- spinel CdCr2Se4 (space group Fd-3m), -1% uniaxial strain along [111]: PBE lattice parameter a 10.85 Å, density 5.534 g cm⁻³, average nearest-neighbor distance 2.566 Å, shortest Se–X distance (X in the first shell) 2.552 Å, longest Se–neighbour distance in the first coordination sphere 2.645 Å, average transverse strain 0.292 %; vs observed: unstrained CdCr2Se4 (spinel, Fd-3m): a = 10.755 Å, density 5.675 g/cm³ (298 K)
- Mg8S7Se (space group P3m1, #156): GLLB-SC computed electronic band gap 5.06 eV
- Al3PSb2 (space group Imm2, #44): r²SCAN+D3(BJ) polycrystalline shear wave velocity 3.157 km/s, Debye temperature ΘD from the average sound velocity 353.6 K
- HfSiO4 (hafnium orthosilicate) (space group I41md, #109), at 15 gigapascals: PBE computed electronic band gap 3.28 eV; vs observed: HfSiO4 (amorphous) at ambient pressure: band gap 6.0 eV
- Hf2Ta3C5 (space group R-3m, #166), [1-100] axis strained uniaxially by -0.5%: PBEsol average DOS within approximately ±0.2 eV of the Fermi level 0.254 states/eV per atom, energy relative to the unstrained structure 0.569 meV atom⁻¹, axial stress under uniaxial loading (tensile positive) -2.712 GPa
- Co2Pd3Si10 (space group I4/mmm, #139), (001)-plane biaxial strain: +1.6%: r2SCAN (remark: doubtful) energy relative to the unstrained structure 2.071 meV atom⁻¹
- CuTiO2 (space group R-3m), +1.5% biaxial strain in the (0001) plane: PET-OMat-S (machine-learned potential) cell volume per atom 11.7 A^3/atom
- AlBNP (space group P-6m2, #187), [11-20] axis strained uniaxially by -3%: LDA energy relative to the unstrained structure 15.91 meV atom⁻¹, axial stress under uniaxial loading (tensile positive) -12.15 GPa
- VAuZn2 (space group P4/mmm): PBE average DOS within approximately ±0.2 eV of the Fermi level 0.599 states/eV per atom, average Fermi velocity 3.947 10⁵ m/s
- HfPN3 (space group Amm2, #38): r2SCAN density 5.905 g cm⁻³, average nearest-neighbor distance 1.723 Å, lattice parameter a 2.963 Å, cell parameter along the b axis 5.475 Å, lattice parameter c 8.720 Å, ⟨d⟩ from the Hf site to its 5 NNs 2.085 Å
- TiHfCSi (space group R3m, #160), at 6 gigapascals: PBE average DOS within approximately ±0.2 eV of the Fermi level 0.378 states/eV per atom, average Fermi velocity 5.030 10⁵ m/s
- FeCo2 (space group C2/m, #12), [001] axis strained uniaxially by +1.5%: PBEsol net spin moment 1.89 μB/atom